Calculated properties

Formula & Space group & Case & Method & Remark & Result \\
\hline
AgPd$_{5}$P & P4/mmm & r2SCAN-optimized geometry & HSE06 & - & (ρ₀λ)_a, constant mean free path 14.0 ×10⁻¹⁶ Ω m²; ρ₀λ product along c (constant mean free path approximation) 12.6 ×10⁻¹⁶ Ω m²; ratio λ/⟨σ⟩ of mean free path to direction-averaged conductivity (constant λ) 13.5 ×10⁻¹⁶ Ω m² \\
antifluorite Rh$_{2}$P & - & r2SCAN-optimized geometry & HSE06 & - & resistivity–mean free path product, constant-λ approximation 9.66 ×10⁻¹⁶ Ω m² \\
rock-salt BiLu & Fm$\bar{3}$m & r2SCAN-optimized geometry & HSE06 & without dispersion, so weakly bound layers or chains may lie too far apart & resistivity–mean free path product, constant-λ approximation 80.1 ×10⁻¹⁶ Ω m² \\
ZrP & Fm-3m & - & HSE06 & not checked against measurements & resistivity–mean free path product, constant-λ approximation 9.54 ×10⁻¹⁶ Ω m² \\
Ca5Pb3 & P63/mcm & r2SCAN structure & r²SCAN & - & (ρ₀λ)_a, constant mean free path 72.2 ×10⁻¹⁶ Ω m²; ρ₀λ product along c (constant mean free path approximation) 17.2 ×10⁻¹⁶ Ω m²; ratio λ/⟨σ⟩ of mean free path to direction-averaged conductivity (constant λ) 35.0 ×10⁻¹⁶ Ω m² \\
Cu$_{2}$TlS$_{2}$ & I4/mmm & r2SCAN-optimized geometry & GGA-PBEsol & - & (ρ₀λ)_a, constant mean free path 16.0 ×10⁻¹⁶ Ω m²; ρ₀λ product along c (constant mean free path approximation) 49.1 ×10⁻¹⁶ Ω m²; ratio λ/⟨σ⟩ of mean free path to direction-averaged conductivity (constant λ) 20.7 ×10⁻¹⁶ Ω m² \\
Cu$_{6}$TlS$_{4}$ & I4/mmm & r2SCAN-optimized geometry & LAK & - & (ρ₀λ)_a, constant mean free path 26.2 ×10⁻¹⁶ Ω m²; ρ₀λ product along c (constant mean free path approximation) 161 ×10⁻¹⁶ Ω m²; ratio λ/⟨σ⟩ of mean free path to direction-averaged conductivity (constant λ) 36.3 ×10⁻¹⁶ Ω m² \\
Hf2Hg & I4/mmm & r2SCAN structure & r²SCAN+SOC & the lattice has imaginary phonons at 295 K in one or more functionals & (ρ₀λ)_a, constant mean free path 12.5 ×10⁻¹⁶ Ω m²; ρ₀λ product along c (constant mean free path approximation) 28.0 ×10⁻¹⁶ Ω m²; ratio λ/⟨σ⟩ of mean free path to direction-averaged conductivity (constant λ) 15.3 ×10⁻¹⁶ Ω m² \\
IrZr & Cmcm & - & r²SCAN & not checked against measurements & (ρ₀λ)_a, constant mean free path 9.62 ×10⁻¹⁶ Ω m²; (ρ₀λ)_b, constant mean free path 47.2 ×10⁻¹⁶ Ω m²; ρ₀λ product along c (constant mean free path approximation) 20.6 ×10⁻¹⁶ Ω m²; product of bulk resistivity and electron mean free path, averaged over current directions, with constant mean free path 17.3 ×10⁻¹⁶ Ω m² \\
Sc$_{4}$NCl$_{6}$ & Pbam & r²SCAN meta-GGA geometry, axes labelled b, a, c from longest to shortest & GGA-PBEsol & - & (ρ₀λ)_a, constant mean free path 425 ×10⁻¹⁶ Ω m²; (ρ₀λ)_b, constant mean free path 434 ×10⁻¹⁶ Ω m²; ρ₀λ product along c (constant mean free path approximation) 18.7 ×10⁻¹⁶ Ω m²; ratio λ/⟨σ⟩ of mean free path to direction-averaged conductivity (constant λ) 51.6 ×10⁻¹⁶ Ω m² \\
CrB-type ScSi & Cmcm & r²SCAN meta-GGA geometry, axes labelled b, a, c from longest to shortest & HSE06 & - & (ρ₀λ)_a, constant mean free path 39.0 ×10⁻¹⁶ Ω m²; (ρ₀λ)_b, constant mean free path 29.5 ×10⁻¹⁶ Ω m²; ρ₀λ product along c (constant mean free path approximation) 7.01 ×10⁻¹⁶ Ω m²; ratio λ/⟨σ⟩ of mean free path to direction-averaged conductivity (constant λ) 14.8 ×10⁻¹⁶ Ω m² \\
Rh$_{2}$B & Pnma & r2SCAN-relaxed structure, b < a < c & r²SCAN+SOC & - & (ρ₀λ)_a, constant mean free path 12.6 ×10⁻¹⁶ Ω m²; (ρ₀λ)_b, constant mean free path 11.3 ×10⁻¹⁶ Ω m²; ρ₀λ product along c (constant mean free path approximation) 16.9 ×10⁻¹⁶ Ω m²; ratio λ/⟨σ⟩ of mean free path to direction-averaged conductivity (constant λ) 13.2 ×10⁻¹⁶ Ω m² \\
V2GeC & P63/mmc & r2SCAN structure & GGA-PBEsol & - & (ρ₀λ)_a, constant mean free path 10.1 ×10⁻¹⁶ Ω m²; ρ₀λ product along c (constant mean free path approximation) 11.4 ×10⁻¹⁶ Ω m²; ratio λ/⟨σ⟩ of mean free path to direction-averaged conductivity (constant λ) 10.5 ×10⁻¹⁶ Ω m² \\
BaPtSi3 & I4mm & r2SCAN structure & GGA-PBEsol & - & (ρ₀λ)_a, constant mean free path 14.6 ×10⁻¹⁶ Ω m²; ρ₀λ product along c (constant mean free path approximation) 23.4 ×10⁻¹⁶ Ω m²; ratio λ/⟨σ⟩ of mean free path to direction-averaged conductivity (constant λ) 16.7 ×10⁻¹⁶ Ω m² \\
TiS & P$\bar{6}$m2 & r2SCAN-optimized geometry & LAK & - & (ρ₀λ)_a, constant mean free path 93.0 ×10⁻¹⁶ Ω m²; ρ₀λ product along c (constant mean free path approximation) 91.9 ×10⁻¹⁶ Ω m²; ratio λ/⟨σ⟩ of mean free path to direction-averaged conductivity (constant λ) 92.6 ×10⁻¹⁶ Ω m² \\
CsCl-type HgLi & Pm$\bar{3}$m & r2SCAN-optimized geometry & HSE06 & - & resistivity–mean free path product, constant-λ approximation 9.13 ×10⁻¹⁶ Ω m² \\